Q: What does mBJ give for NbTiBaKO6 in F-43m, cubic (remark: doubtful)?
A: The effective mass of electrons is 0.66 m0.

Q: What does PBEsol give for Sr2HfTiO6 in Pmm2 (+1% uniaxial strain along [010])?
A: The effective mass of electrons is 1.49 m0.